First-principles data

- YLaRu2Sn2 (P4mm): HSE (remark: doubtful: it includes the strain energy of another functional's geometry) E<sub>f</sub> -0.69 eV atom⁻¹
- TiZrSn2As2 (P4mm): r2SCAN+D3(BJ)-ATM E<sub>f</sub> -0.47 eV atom⁻¹
- CaIrO3-type MgGeO<sub>3</sub>: r²SCAN E<sub>f</sub> -2.26 eV atom⁻¹ [lab value: MgGeO3 (phase not stated): formation enthalpy -1208.3 kJ/mol (298 K)]
- FeCu2Ga4 (I4/mmm): PET-OMat-S (machine-learned potential) E<sub>f</sub> -0.07 eV atom⁻¹